First-principles data

According to PBEsol, trigonal Ta$_2$NbSiC$_4$ [P3m1, no. 156] has a density of states within about 0.2 eV of the Fermi energy of 0.369 states/eV per atom, a VRH shear modulus G of 75.08 GPa, a VRH Young's modulus of 201.6 GPa, a single-crystal elastic constant C11 of 339.5 GPa, a single-crystal elastic constant C12 of 138.2 GPa and a single-crystal elastic constant C13 of 160.4 GPa. At the r2SCAN level, tetragonal Ta$_2$Ir$_5$RuGe$_4$ [I4/mmm, no. 139] (with the lattice vectors of Ta$_2$Ir$_5$RuSi$_4$) shows an average nearest-neighbor distance of 2.579 angstrom and a mean distance d$_{avg}$ of the 13 nearest atoms from the Ge site of 2.697 angstrom. According to HSE06+D3, hexagonal N [P6$_3$/mmc, no. 194] (+2% biaxial strain parallel to (0001), zero out-of-plane strain) has an average electron effective mass of 1.66 mₑ. At the HSE06 level, orthorhombic Cs$_4$AuH$_3$ [Fmmm, no. 69] (Fmm2-ordered) shows a heat of formation of -0.17 eV/atom. According to PBEsol, trigonal In$_5$Ga$_2$SbN$_8$ [P3m1, no. 156] (with the lattice vectors of In$_5$Ga$_2$AlN$_8$) has a density of states within about 0.4 eV of the Fermi energy of 0.132 states/eV per atom. At the r2SCAN level, CaLuSeS [P4mm] shows a density of states within about 0.2 eV of the Fermi energy of 0.268 states/eV per atom, a VRH shear modulus G of 49.87 GPa, a VRH Young's modulus of 123.1 GPa, a single-crystal elastic constant C11 of 136.6 GPa, a single-crystal elastic constant C12 of 74.12 GPa and a single-crystal elastic constant C13 of 21.18 GPa. At the r2SCAN level, monoclinic Li$_2$CdSiS$_2$Se$_2$ [Cc, no. 9] shows a V/N of 22.1 Å3/atom. According to r2SCAN, Mg3MnO4 [Pmmm] (+0.8% biaxial strain in the (010) plane) has a total magnetic moment per atom of 0.00 μ_B/atom.